With r2SCAN-D4//ωB97X-D3(BJ), we obtain for the gas-phase ion-pair formation e⁻ + VO(OMe)3 → VO(OMe)2⁻ + OCH3⁺ (rearranged) + e⁻ (remark: not checked against measurements) a thermochemical threshold energy at 0 K of 10.35 eV.
With r2SCAN-D4//ωB97X-D3(BJ), we obtain for the gas-phase dissociative electron attachment e⁻ + InCl2(NEt2) → InCl2⁻ + NEt2 (remark: not checked against measurements) a thermochemical threshold energy at 0 K of -1.10 eV.